DFT results

We ran HISS on near-interface O vacancy in Al2O3/In0.5Ga0.5As(110) (4.2 Å into the amorphous Al2O3 from interface 2, the lower (110) face of In0.5Ga0.5As against Al2O3, at a site bonded to 3 Al) (remark: one site in one model; includes a wider rearrangement of the stack; a lower structure may be missing; the same calculation in HSE06 missed its lab check) and found that its transition level above valence band of In0.5Ga0.5As (+2/0) is 0.80 eV.